DFT results

Formula; System; Method; Remark; Thermodynamic threshold (T = 0 K) [eV]
the gas-phase dissociative ionization e⁻ + Ta(NtBu)(NMe2)2 → Ta(NtBu)(NMe2) + NMe2⁺ + 2 e⁻; -; PBE0-D3(BJ)//ωB97X-D3(BJ); "not checked against measurements; a ground state's spin is unsure; the ion is taken intact, though it has a lower isomer"; 12.62
gas-phase dissociative ionization e⁻ + Ru(EtCp)Me → Ru(EtCp) + CH3⁺ + 2 e⁻; -; ωB97M-V//ωB97X-D3(BJ); not checked against measurements; 12.70
the gas-phase dissociative ionization e⁻ + BEtCl → BCl + C2H5⁺ + 2 e⁻; -; PBE0-D3(BJ)//ωB97X-D3(BJ); not checked against measurements; 11.02
dissociative ionization of gas-phase Si2H5 by electron impact to give SiH3SiH⁺ + H + 2e⁻; -; PBE0-D3(BJ)//ωB97X-D3(BJ); not checked against measurements; 11.25
gas-phase electron-impact dissociative ionization PtOBr + e⁻ → O⁺ + PtBr + 2e⁻; -; r2SCAN-D4//ωB97X-D3(BJ); "not checked against measurements; a ground state's spin is unsure"; 18.36
gas-phase dissociative electron attachment e⁻ + Me2NNH2 → CH3NNH2⁻ + CH3; parent molecule: 1,1-dimethylhydrazine; PBE0-D3(BJ)//ωB97X-D3(BJ); not checked against measurements; 2.80
the gas-phase dissociative electron attachment e⁻ + IrOCl → IrCl + O⁻; -; PBE0-D3(BJ)//ωB97X-D3(BJ); not checked against measurements; 3.70
gas-phase dissociative ionization e⁻ + Si(tBu)F3 → Si(tBu)F2⁺ + F + 2 e⁻; -; ωB97M-V//ωB97X-D3(BJ); not checked against measurements; 14.20
the gas-phase dissociative ionization e⁻ + SnEt3Cl → SnEt2Cl + C2H5⁺ + 2 e⁻; -; r2SCAN-D4//ωB97X-D3(BJ); not checked against measurements; 10.68
gas-phase dissociative electron attachment e⁻ + GaPhCl2 → GaPhCl⁻ + Cl; -; ωB97M-V//ωB97X-D3(BJ); not checked against measurements; 2.20
gas-phase electron-impact dissociative ionization CrOBr3 + e⁻ → O⁺ + CrBr3 + 2e⁻; -; CCSD(T)//ωB97X-D3(BJ); "not checked against measurements; some of this molecule's thresholds have a large triples correction"; 18.04
the gas-phase dissociative electron attachment e⁻ + SnMe2F → SnMeF⁻ + CH3; -; ωB97M-V//ωB97X-D3(BJ); not checked against measurements; 0.43
the gas-phase dissociative ionization e⁻ + MeCHO → CH2CHO⁺ (rearranged) + H + 2 e⁻; parent molecule: acetaldehyde; ωB97M-V//ωB97X-D3(BJ); -; 13.07
the gas-phase dissociative electron attachment e⁻ + PH(NH2) → P(NH2) + H⁻; -; r2SCAN-D4//ωB97X-D3(BJ); "not checked against measurements; a structure keeps a stray imaginary mode; a ground state's spin is unsure"; 2.49
gas-phase ion-pair formation e⁻ + VO(OMe)2 → V(OMe)2⁺ + O⁻ + e⁻; -; PBE0-D3(BJ)//ωB97X-D3(BJ); not checked against measurements; 11.42
the gas-phase ion-pair formation e⁻ + GeCl3(NCO) → GeCl2(NCO)⁺ + Cl⁻ + e⁻; -; B2GP-PLYP-D3(BJ)//ωB97X-D3(BJ); not checked against measurements; 8.64
gas-phase dissociative ionization e⁻ + C2F5CH=CH2 → CH2CHCF2⁺ + CF3 + 2 e⁻; parent molecule: 3,3,4,4,4-pentafluoro-1-butene; B2GP-PLYP-D3(BJ)//ωB97X-D3(BJ); this method's mean absolute error is over its lab check's limit; 11.13
electron-attachment-induced fragmentation of vapor-phase CrOCl2 into CrOCl⁻ and neutral Cl; -; ωB97M-V//ωB97X-D3(BJ); not checked against measurements; 1.60
gas-phase dissociative electron attachment e⁻ + Rh(hfac)(CO)2 → Rh(CO)2⁻ + hfac; hfac: hexafluoroacetylacetonato; r2SCAN-D4//ωB97X-D3(BJ); not checked against measurements; 2.26
electron-attachment-induced cleavage of vapor-phase GeClBr into neutral GeCl and the atomic bromine anion; -; CCSD(T)//ωB97X-D3(BJ); not checked against measurements; 0.15
the gas-phase dissociative ionization e⁻ + SiCl2(NMe2) → SiCl(NMe2) + Cl⁺ + 2 e⁻; -; CCSD(T)//ωB97X-D3(BJ); not checked against measurements; 15.50
gas-phase dissociative electron attachment e⁻ + Sn(OMe)2 → Sn(OMe) + OCH3⁻; -; CCSD(T)//ωB97X-D3(BJ); not checked against measurements; 2.07
gas-phase electron-impact dissociative ionization WO2(OH)2 + e⁻ → O⁺ + WO(OH)2 + 2e⁻; -; ωB97M-V//ωB97X-D3(BJ); not checked against measurements; 20.61
gas-phase dissociative ionization e⁻ + IrMe(CO)2 → Ir(CO)2 + CH3⁺ + 2 e⁻; -; r2SCAN-D4//ωB97X-D3(BJ); not checked against measurements; 12.53
gas-phase dissociative ionization e⁻ + C2HF3 → CF2=CH + F⁺ + 2 e⁻; parent molecule: trifluoroethylene; B2GP-PLYP-D3(BJ)//ωB97X-D3(BJ); this method's mean absolute error is over its lab check's limit; 22.44
the gas-phase dissociative ionization e⁻ + Ge(OH)2 → Ge(OH) + OH⁺ + 2 e⁻; -; ωB97M-V//ωB97X-D3(BJ); not checked against measurements; 17.49
electron-attachment-induced cleavage of vapor-phase GeCl4(NH3) into neutral GeCl3(NH3) and the atomic chlorine anion; -; ωB97M-V//ωB97X-D3(BJ); not checked against measurements; -0.21
the gas-phase dissociative electron attachment e⁻ + CH3CF2 → CF2 + CH3⁻; parent molecule: 1,1-difluoroethyl radical; r2SCAN-D4//ωB97X-D3(BJ); not checked against measurements; 2.84
dissociative ionization of gas-phase ZrOCl by electron impact to give ZrO⁺ + Cl + 2e⁻; -; CCSD(T)//ωB97X-D3(BJ); "not checked against measurements; some of this molecule's thresholds have a large triples correction"; 11.62
the gas-phase dissociative ionization e⁻ + Rh(thd)(CO)2 → Rh(CO)2 + thd⁺ (rearranged) + 2 e⁻; thd: 2,2,6,6-tetramethyl-3,5-heptanedionato; B2GP-PLYP-D3(BJ)//ωB97X-D3(BJ); not checked against measurements; 10.40
gas-phase dissociative ionization e⁻ + AlH2(OMe) → AlH(OMe) + H⁺ + 2 e⁻; -; B2GP-PLYP-D3(BJ)//ωB97X-D3(BJ); not checked against measurements; 17.08
the gas-phase dissociative electron attachment e⁻ + Sn(OH)(dmamp) → Sn(OH) + dmamp⁻; dmamp: 1-dimethylamino-2-methyl-2-propoxo; ωB97M-V//ωB97X-D3(BJ); not checked against measurements; 2.28